First-principles data

formula, symmetry, functional, result, measured
La2InGe3Al4, Amm2, PBEsol, "D_calc 5.692 g/cm^3; mean nearest-neighbour distance 2.750 angstrom; cell parameter a 5.992 angstrom; unit cell dimension b 6.010 angstrom; unit cell dimension c 11.64 angstrom; ⟨dNN⟩ (Ge site, 5-fold coordination) 2.628 angstrom", -
face-centered tetragonal indium metal, -, r²SCAN, D_calc 7.257 g/cm^3, "density = 7.31 g/cm³ (A6, 298 K)"